| crystal | case | functional | remark | result |
|---|---|---|---|---|
| C vacancy with added 4 H near the interface of nitrided SiO2 on the polar faces of 4H-SiC | Si-face 4H-SiC(0001)/nitrided SiO₂ interface 1, 3.8 Å on the 4H-SiC side | HISS | one site in one model; a metastable level in HSE06; the same calculation in HSE06 missed its lab check | position of the +2/+1 charge transition level relative to the valence-band maximum of 4H-SiC 1.92 eV; position of the +1/0 charge transition level relative to the valence-band maximum of 4H-SiC 0.03 eV |
| near-interfacial C_i defect in the Al₂O₃-on-4H-SiC(0001) structure | 0.6 Å into the amorphous Al₂O₃ from interface 2, the C face, (0001̄), of 4H-SiC against Al₂O₃, bonded to 1 C + 1 O at charge +2, bonded to 1 Al + 1 C + 1 O at charge -4 | HSE | one site in one model; one charge is only metastable; includes a wider rearrangement of the stack; this method missed its lab check | position of the +2/0 charge transition level relative to the valence-band maximum of 4H-SiC -0.40 eV; thermodynamic charge-transition level ε(+2/0) below the conduction-band minimum of 4H-SiC 3.54 eV; thermodynamic transition level ε(+2/0) relative to the valence band maximum of amorphous Al₂O₃ 1.98 eV; E_CBM(a-Al₂O₃) − ε(+2/0) 3.45 eV; position of the +1/0 charge transition level relative to the valence-band maximum of 4H-SiC -1.59 eV; thermodynamic charge-transition level ε(+1/0) below the conduction-band minimum of 4H-SiC 4.73 eV |